Q: What does LAK give for orthorhombic Zn₈S₃O₂SeTe₂ in Pmm2, #25 (remark: doubtful: it includes the strain energy of another functional's geometry)?
A: The formation energy from the elements is -0.93 eV/atom.

Task: estimate the r²SCAN result for the point defect Rh_Ti in ilmenite-type TiZnO₃ in R-3, #148 (on 1 of 8 sublattice sites).
Answer: lattice constant a 5.086 Å, cell parameter along the c axis 13.91 Å, average of the 6 shortest interatomic distances from the doping site 2.009 Å and lattice volume change on a per-atom basis 0.294 %

Q: What does PBEsol give for hexagonal PbMgSSe in P-6m2, #187?
A: The bulk modulus B is 61 GPa.

Task: estimate the r²SCAN+D3(BJ)-ATM result for orthorhombic CuAg₉ in Pmmm, #47.
Answer: near-Fermi-level density of states (DOS, window half-width ≈ 0.2 eV) 0.246 states/eV per atom

Q: What does HSE06 give for monoclinic SnPb₄S₃Se₂ in Cm, #8?
A: The lattice constant a is 14.14 Å, the b is 4.256 Å, the cell parameter along the c axis is 10.46 Å, the D_calc is 7.252 g/cm³, the mean distance to the closest neighbouring atom is 2.869 Å and the β (conventional cell) is 119.1 degrees.

Q: What does HSE06 give for the point defect V_S⁰ (site 4 of 4) in monoclinic ZnSn₂PbS₄ in Cm, #8 (32-atom supercell)?
A: The calculated largest energy gap near the Fermi level is 1.014 eV and the calculated energy gap between occupied and unoccupied states is 1.014 eV.

Task: estimate the HSE06+D3(BJ) result for monoclinic As₃Se₄ in C2/m, #12.
Answer: calculated bandgap energy 0.00 eV

Q: What does PBEsol give for tetragonal Pd₂Ge in I4/mmm, #139?
A: The volume is 16.1 Å³/atom.

Q: What does PBEsol give for Mn3Fe4 in C2/m?
A: The lowest Γ-point phonon frequency excluding acoustic modes (imaginary reported as negative) is 119.7 cm^-1.

Q: What does optPBE-vdW give for the point defect Siᵢ⁰ in monoclinic NpSi₂ in C2/c, #15 (silicon-rich, 24 atoms/cell) (remark: doubtful: it includes the strain energy of another functional's geometry)?
A: The defect formation enthalpy ΔHf is 2.71 eV.

Q: What does WC give for the point defect V_In⁰ in tetragonal InSc₂MgN in P4/mmm, #123 (vs. pure elements, 30 atoms/cell) (remark: doubtful: it includes the strain energy of another functional's geometry)?
A: The defect formation enthalpy ΔHf is 3.36 eV.

Task: estimate the rev-vdW-DF2 result for Na2PtI6 in R-3.
Answer: calculated minimum direct energy gap 1.242 eV

Task: estimate the SOGGA result for the point defect Fe_Cr (site 2 of 2) in rhombohedral SnCr₂MnO₆ in R3, #146 (on 1 of 8 sublattice sites) (remark: doubtful: the moment doesn't fit the electron count, so bands are partly filled on this k-mesh).
Answer: total spin moment ms of the cell 2.657 μ_B and maximum spin magnetic moment on a single atom 4.334 μ_B

Task: estimate the HSE06 result for the point defect S_O (site 2 of 2) in trirutile Ta₂MgO₆ (on 1 of 24 sublattice sites).
Answer: lattice constant a 4.785 Å, cell parameter along the c axis 9.255 Å, average of the 3 shortest interatomic distances from the doping site 2.323 Å and lattice volume change on a per-atom basis 3.365 %

Task: estimate the MS-B86bl result for the point defect V_Te⁰ (next to 2 Cd and 2 Zn) in orthorhombic ordered Cd₀.₂₅Zn₀.₇₅S₀.₂₅Te₀.₇₅ in Pmm2, #25 (vs. pure elements, 32 atoms/cell) (remark: doubtful: it includes the strain energy of another functional's geometry).
Answer: defect formation enthalpy ΔHf 1.78 eV

Task: estimate the r²SCAN result for tetragonal BiBa₄Se₂ in I4₁/amd, #141.
Answer: near-Fermi-level density of states (DOS, window half-width ≈ 0.4 eV) 0.649 states/eV per atom